Q: What does HSE06 give for Zr incorporated on the Mg sublattice (Zr(Mg)) in B1 magnesium oxide?
A: The maximum stable charge state is 2 e and the lowest stable charge state is 0.00 e.

Q: What does scalar-relativistic CCSD(T) give for an isolated neutral Na–Mg atom pair (lowest electronic state found, relative to the separate atoms) (remark: not checked against measurements)?
A: The V(r = 0.35 Å) is 907.2 eV, the V(r = 0.4 Å) is 645.6 eV, the V(r = 0.45 Å) is 475.7 eV, the V(r = 0.5 Å) is 363.0 eV, the V(r = 0.6 Å) is 234.5 eV and the V(r = 0.7 Å) is 156.5 eV.

Q: What does r²SCAN-D4//PBE0-D3(BJ) give for the gas-phase reaction Mo(NtBu)2H(StBu) → Mo(NtBu)2 + tBuSH (remark: not checked against measurements; a ground state's spin is unsure)?
A: The reaction enthalpy ΔH_r at T = 298 K is 300.8 kJ mol⁻¹.

Q: What does HSE06 give for interstitial oxygen in amorphous indium gallium zinc oxide (In:Ga:Zn = 1:4:1) (at a site where it rests at charge 0 as a peroxide ion, with O bonded to Ga at 1.92 Å, Ga at 1.95 Å, and O bonded to Zn at 2.07 Å, In at 2.25 Å) (remark: a learned potential made the glass; not checked against measurements, and a related check on crystals missed; the RPA puts such levels lower in energy; one site in one model)?
A: The transition level (0/-2) below E_c is 1.37 eV.

Q: What does scalar-relativistic r²SCAN give for an isolated pair of neutral F and Al atoms (lowest electronic state found, positive if the Al end is positive)?
A: The dipole at 0.35 Å internuclear separation is -3.26 D, the dipole at 0.4 Å internuclear separation is -3.58 D, the dipole at 0.45 Å internuclear separation is -3.69 D, the dipole at 0.5 Å internuclear separation is -3.72 D, the dipole at 0.6 Å internuclear separation is -3.71 D and the dipole at 0.7 Å internuclear separation is -3.45 D.

Q: What does r²SCAN+rVV10 give for La-doped wurtzite ZnO with La on 12.5% of cation sites and charge-compensating vacancies on 6.25% of cation sites (stress-free, one quasi-random Zn39La6O48 cell)?
A: The Bader charge of Zn (average) is 1.28 e, the Bader charge of La (average) is 2.11 e and the Bader charge of O (average) is -1.30 e.

Task: estimate the optB88-vdW//rev-vdW-DF2 result for the reaction TiBr* + H* → Ti* + HBr* on Al-terminated γ-TiAl(110) (remark: this method puts whole depositions too far uphill).
Answer: energy of reaction with all species adsorbed separately 2.61 eV

Q: What does r²SCAN give for an O vacancy near the interface of SiO2 on the polar faces of GaN (5.8 Å into the amorphous SiO2 from interface 1, the Ga face, (0001), of GaN against SiO2, at a site bonded to 2 Si) (remark: one site in one model; includes a wider rearrangement of the stack; not converged with the cell's size; the same calculation in HSE06 missed its lab check)?
A: The U_eff = E(q+1) + E(q−1) − 2E(q) at q = +1 is -1.40 eV.

Q: What does RPBE give for C solute atom at the Σ3 (112) symmetric tilt grain boundary about [11̄0] in fcc Rh (one solute atom per 0.71 nm²) (remark: the same calculation in r2SCAN missed its lab check)?
A: The segregation energy at the most stable site, relative to an interstitial site in bulk Rh (negative = favorable segregation) is -0.34 eV.

Task: estimate the HSE06 result for S on N's site in Si2ON2 [Cmc21].
Answer: r_min(S–Si), charge state q = +1 2.11 Å, distance of the S atom from the lattice site, charge +1 0.70 Å, r_min(S–Si), charge state q = -1 2.04 Å, distance of the S atom from the lattice site, charge -1 1.95 Å, r_min(S–Si), charge state q = -3 2.26 Å and distance of the S atom from the lattice site, charge -3 2.09 Å

Q: What does scalar-relativistic LDA give for an isolated neutral P–As atom pair (lowest electronic state found, classical scattering by the repulsive part of the potential, by centre-of-mass energy) (remark: not checked against measurements)?
A: The σ_m at 100 eV is 3.36 Å², the σ_m at 300 eV is 1.95 Å², the σ_m at 1000 eV is 0.995 Å² and the σ_m at 3000 eV is 0.466 Å².

Task: estimate the r²SCAN+rVV10 result for Ag_4/O-TiN(111) (full O layer on the next N sites) (lowest form found, unreacted with the surface) (remark: this method missed its lab check; an idealized termination).
Answer: binding energy per atom relative to isolated adatoms (positive = bound) 0.64 eV, binding energy of one atom to the rest of the adsorbed cluster, relative to an isolated adatom (positive if bound) 0.78 eV, E_form per atom (vs. bulk metal) 1.25 eV, per-atom atomisation energy of the adsorbed cluster into gas-phase atoms, leaving the clean slab 1.93 eV and energy to split into supported clusters of 2 and 2 atoms 2.08 eV

Q: What does PBEsol give for Rh cluster with 6 atoms on Pt(111) (lowest form found, unreacted with the surface) (remark: the same calculation in r2SCAN+rVV10 missed its lab check; its magnetic state differs between methods)?
A: The binding energy per atom relative to isolated adatoms (positive = bound) is 0.85 eV, the binding energy of one atom to the rest of the adsorbed cluster, relative to an isolated adatom (positive if bound) is 1.33 eV, the E_form per atom (vs. bulk metal) is 1.02 eV, the per-atom atomisation energy of the adsorbed cluster into gas-phase atoms, leaving the clean slab is 5.65 eV, the energy to split into supported clusters of 4 and 2 atoms is 1.77 eV and the energy to split into supported clusters of 3 and 3 atoms is 1.75 eV.

Task: estimate the rev-vdW-DF2 on r²SCAN+rVV10 geometries result for one HF molecule in organosilicate glass (SiCOH) with one methyl group to three Si (modelled as Si30C10O55H30) (at one cell's lowest site, centred 2.27 Å from the nearest atom of the undisturbed glass, closest contact H to O 1.67 Å) (remark: not checked against measurements; the glass is a bond-switching model).
Answer: dissolution energy (referenced to the free gas, negative if favorable) -0.45 eV

Task: estimate the ωB97M-V/SMD//B3LYP-D4 result for the aqueous cleavage of the Si-O bond of Si(OH)2-O in the ring Si(OH)2O(Si(OH)2O) (a cluster model of strained SiO2) by HF with H3O⁺ (3 further explicit waters, etchant at 1 mol/L, its parts already together, an alternative to the lowest path found, associative path) (remark: this method missed its lab check).
Answer: Gibbs free energy of activation ΔG‡ at 25 °C for the greatest climb from the reactants or any previously reached minimum 34.3 kJ mol⁻¹

Task: estimate the r²SCAN result for an In atom (bonded to 6 O; to 5 O without the defect; 3.92 Å from the defect) at an O vacancy (charge +2; the missing O was bonded to 2 Ga and 1 Zn; nearest metals Ga at 1.9 Å, Zn at 1.9 Å, Ga at 2.0 Å, Zn at 3.2 Å and Zn at 3.3 Å) in amorphous InGaZnO₄ cooled from the melt at 3 K/ps (remark: not checked against measurements; a learned potential made the glass; without the cell's charged background, about 0.2 eV higher per unit of positive charge; with the core hole its sign may differ).
Answer: initial-state ΔBE(In 1s) vs. the In mean in the defect-free film 0.30 eV and initial-state In 1s core-level shift (CLS) from the same atom's binding energy in the pristine structure -0.24 eV